quartz (SiO2) (P3_221, #154), K–Ge complex (K_i–Ge_Si), charge +1, atom: K with 9 O at 2.42 to 3.22 Å, 3 Si at 2.92 to 3.08 Å and 1 Ge at 3.07 Å, part of the defect by HSE06 ΔSCF on r²SCAN geometries (remark: such values missed their lab check, which had only other elements) -> core-level K 2p binding-energy shift (relative to interstitial K at charge +1) -0.03 eV